{"formula": "Cd3SSeTe", "sg": "P3m1", "xc": "PET-OMat-S+D3(BJ) (machine-learned potential)", "average volume per atom [Å³/atom]": 29.4}
{"formula": "W₃CrMo₂N₆", "sg": "R3", "xc": "PBEsol", "formation energy per atom [eV per atom]": -0.50}
{"formula": "Fe₂CoNi (100) surface", "sg": "I4/mmm", "case": "t_film = 5.5 Å", "xc": "PBE", "magnetic moment [μ_B/atom]": 2.03}
{"formula": "YBr3", "sg": "C2/m", "case": "sheet, 2 layers", "xc": "PBE+D3(BJ)", "remark": "doubtful", "m_e* [m_0]": 1.06}
{"formula": "Mn₂ZnAl", "sg": "P4/mmm", "xc": "PBE", "electronic density of states near the Fermi level (within about 0.2 eV) [states/eV per atom]": 0.676, "⟨v_F⟩ [10⁵ m/s]": 3.759, "spin polarization ratio near the Fermi energy [%]": -46.59, "largest local spin magnetic moment μ_spin [μ_B]": 2.522}
{"formula": "Hf2GeSiO8", "sg": "I-4", "case": "Nb substituting for Hf (site 2 of 2), 1 in 4", "xc": "LDA", "total spin magnetic moment of the cell [μ_B]": 1, "largest local spin magnetic moment μ_spin [μ_B]": 0.711}
{"formula": "1T-SnS₂", "case": "neutral S on the Sn site, +1% biaxial strain in the (0001) plane, 27-atom supercell", "xc": "PBE+D3(BJ)", "mean radial shift ⟨Δr⟩ of the defect's first neighbours (negative if inward) [Å]": -0.104, "largest atomic shift in the host crystal [Å]": 0.121}
{"formula": "ZrGeO₄ (010) surface", "sg": "Cmmm", "case": "t_film = 10.1 Å", "xc": "r²SCAN", "valence band maximum below the vacuum level [eV]": 7.17}
{"formula": "NaInF₄", "sg": "R3̄m", "xc": "SevenNet-0 (machine-learned potential)", "elastic constant C44 [GPa]": 28.00, "ν (Hill average)": 0.333, "polycrystalline longitudinal elastic wave velocity v_l [km/s]": 4.440, "aggregate shear-wave velocity V_S [km/s]": 2.223, "θ_D^el [K]": 312.7}
{"formula": "PdNiSi₂ (110) surface", "sg": "Pmm2", "case": "t_film = 4.6 Å", "xc": "r²SCAN", "specific surface energy [J m⁻²]": 0.88}
{"formula": "BaSrTi2O6", "sg": "Fm-3m", "xc": "PBEsol", "remark": "doubtful: the cell and its end members may not have kept one structure", "alloy formation enthalpy from the Pm3̄m parent compounds SrTiO₃ and BaTiO₃ [meV/atom]": 7.839}
{"formula": "BiSbSe3", "sg": "R3m", "case": "sheet, 1 layer", "xc": "PBE", "remark": "doubtful: it includes the strain energy of another functional's geometry", "formation energy per atom [eV per atom]": -0.31}